{"formula": "Ti2In5", "sg": "P4/mbm", "case": "(110) surface, ending in TiIn2 over 2 In", "xc": "r²SCAN", "mean tensile surface stress (τ11 + τ22)/2 [N/m]": 1.2}
{"formula": "Sc2Se3", "sg": "C2/m, No. 12", "case": "(010) slab, ScSe2-terminated, with Sc2Se2 beneath", "xc": "r²SCAN", "mean tensile surface stress (τ11 + τ22)/2 [N/m]": 0.0}
{"formula": "Sr2Ru2Ge2N", "sg": "C2/m, No. 12", "case": "(20-1) slab, terminated by half a plane of N, with Sr beneath", "xc": "r²SCAN", "mean tensile surface stress (τ11 + τ22)/2 [N/m]": 0.6}
{"formula": "fcc In", "case": "(100) slab, In-terminated, with In beneath", "xc": "r²SCAN", "mean tensile surface stress (τ11 + τ22)/2 [N/m]": 0.8}
{"formula": "LaPdIn5", "sg": "P4/mmm", "case": "(112) surface, ending in 2 In over LaPdIn", "xc": "r²SCAN", "mean tensile surface stress (τ11 + τ22)/2 [N/m]": 1.4}
{"formula": "SrAu2Ge2", "sg": "I4/mmm, No. 139", "case": "(103) slab, Au-terminated, with Ge beneath", "xc": "r²SCAN", "mean tensile surface stress (τ11 + τ22)/2 [N/m]": 1.0}
{"formula": "AgSiF5", "sg": "C2/c, No. 15", "case": "(010) slab, terminated by 2 F, with Ag beneath", "xc": "r²SCAN", "mean tensile surface stress (τ11 + τ22)/2 [N/m]": 0.2}
{"formula": "CaBi3O6", "sg": "R-3, No. 148", "case": "(12-32) slab, Bi-terminated, with Bi and O beneath", "xc": "r²SCAN", "mean tensile surface stress (τ11 + τ22)/2 [N/m]": -0.1}
{"formula": "ErRh2Si2", "sg": "I4/mmm, No. 139", "case": "(001) slab, terminated by half a plane of Er, with Si beneath", "xc": "r²SCAN", "mean tensile surface stress (τ11 + τ22)/2 [N/m]": 0.5}
{"formula": "B2 ScCu", "case": "(111) slab, terminated by half a plane of Cu, with Sc beneath", "xc": "r²SCAN", "mean tensile surface stress (τ11 + τ22)/2 [N/m]": 1.8}
{"formula": "ErMg2 Laves phase", "case": "(0001) slab, terminated by half a plane of Mg, with Er beneath", "xc": "r²SCAN", "mean tensile surface stress (τ11 + τ22)/2 [N/m]": 1.2}
{"formula": "Ca2Pd2Ge", "sg": "Fdd2, No. 43", "case": "(100) slab, terminated by half a plane of Ge, with CaPd beneath", "xc": "r²SCAN", "mean tensile surface stress (τ11 + τ22)/2 [N/m]": 1.3}
{"formula": "GdNiGe3", "sg": "Cmmm, No. 65", "case": "(010) slab, terminated by 2 Ge, with Ni beneath", "xc": "r²SCAN", "mean tensile surface stress (τ11 + τ22)/2 [N/m]": 1.4}
{"formula": "Ag2PdIrF8", "sg": "P-1, No. 2", "case": "(010) slab, Ag-terminated, with F beneath", "xc": "r²SCAN", "mean tensile surface stress (τ11 + τ22)/2 [N/m]": -0.3}
{"formula": "MoPt3Si4", "sg": "Pnma, No. 62", "case": "(101) slab, terminated by Pt (out of Pt2Si), with PtSi (out of Pt2Si) and Pt2Si2 beneath", "xc": "r²SCAN", "mean tensile surface stress (τ11 + τ22)/2 [N/m]": 1.5}
{"formula": "2H-Ag", "case": "(10-11) slab, Ag-terminated, with Ag beneath", "xc": "r²SCAN", "mean tensile surface stress (τ11 + τ22)/2 [N/m]": 1.1}